{"formula": "In4AlP2As3", "sg": "R3m, #160", "xc": "PBE", "atomic volume [Å³/atom]": 27.1}
{"formula": "Sr2ZrTiO6", "sg": "P4/mmm, #123", "xc": "PBEsol", "electron effective mass m* [m_0]": 0.58}
{"formula": "TiMoN2", "sg": "P-6m2, #187", "xc": "PBEsol", "electronic density of states near the Fermi level (within about 0.2 eV) [states/eV per atom]": 0.480}
{"formula": "cristobalite-type boron phosphate", "case": "biaxial ε∥ = +0.8%, (001) plane", "xc": "HSE06@PBE", "theoretical band-gap energy [eV]": 9.38}